Computed values

dissociation of adsorbed CH3C(CH3)N into adsorbed CH3C(CH2)N and H on Mo(321) / optB88-vdW//rev-vdW-DF2 (remark: the same calculation in rev-vdW-DF2 missed its lab check) / activation energy from the adsorbed reactant 0.26 eV
the reaction CCHCCHCO* → CHCCHC* + CO* on Ru(0001) / r2SCAN+rVV10//rev-vdW-DF2 (remark: the same calculation in rev-vdW-DF2 missed its lab check) / activation energy from the adsorbed reactant 0.99 eV
the reaction CH3N* → CH2N* + H* on Si-terminated Mo5Si3(110) / RPBE//rev-vdW-DF2 / activation energy from the adsorbed reactant 1.17 eV
decomposition of adsorbed CH2C to adsorbed CH2 and adsorbed atomic carbon on Al-terminated Al3Ti(110) / rev-vdW-DF2 (remark: this method missed its lab check; the saddle has no imaginary mode on a rigid slab) / activation energy from the adsorbed reactant 1.50 eV
CH2CH* → CH2* + CH* on Al-terminated Al3Ta(110) / optB88-vdW//rev-vdW-DF2 (remark: the same calculation in rev-vdW-DF2 missed its lab check) / activation energy from the adsorbed reactant 1.27 eV
surface reaction C2H6* → 2 CH3* over the Si-terminated (112) plane of tetragonal MoSi2 / rev-vdW-DF2 (remark: this method missed its lab check) / activation energy from the adsorbed reactant 2.14 eV / energy of the activated complex relative to the reactant in the gas phase 1.90 eV
loss of one Cl atom from adsorbed RhCl2 to the Rh(211) surface, leaving RhCl* and Cl*, at a CO precoverage of 5.6 per nm², simulation cell of 1.07 nm² in the surface plane / optB88-vdW//rev-vdW-DF2 (remark: the same calculation in rev-vdW-DF2 missed its lab check on clean surfaces' barriers) / activation energy from the adsorbed reactant 0.43 eV / reverse Ea relative to isolated adsorbed products 0.34 eV / ΔEa,app (covered − clean), with gas-phase reference states 0.73 eV
Ir(CH2CHCH2)(CO)* dissociation into Ir(CO)* and CH2CHCH2* on Ir(111) / RPBE//rev-vdW-DF2 / activation energy from the adsorbed reactant 0.92 eV
reaction Co(acac)3* → Co(acac)2* + acac* on Al/Co-terminated CoAl(110), acac: acetylacetonate / r2SCAN+rVV10//rev-vdW-DF2 (remark: the same calculation in rev-vdW-DF2 missed its lab check; the energy of spin polarization is rev-vdW-DF2's; may be too high, as its change with spin is borrowed; DFT didn't follow the whole path; the slab's lower magnetic state isn't used) / activation energy from the adsorbed reactant 0.67 eV / energy of the activated complex relative to the reactant in the gas phase -2.14 eV
RhF3* → RhF2* + F* on Al/Rh-terminated RhAl(110) / rev-vdW-DF2 (remark: this method missed its lab check) / activation energy from the adsorbed reactant 0.51 eV
the reaction SiIOC(CH3)(CHC(CH3)(O))* → acac* + SiI* on Si-terminated NiSi2(111), acac: acetylacetonate / RPBE//rev-vdW-DF2 / activation energy from the adsorbed reactant 0.97 eV
Ti(NH)I3* fragmentation step giving TiI3* + NH* on a TiN(100) slab with an N/Ti mixed termination / optB88-vdW//rev-vdW-DF2 (remark: the same calculation in rev-vdW-DF2 missed its lab check) / activation energy from the adsorbed reactant 2.58 eV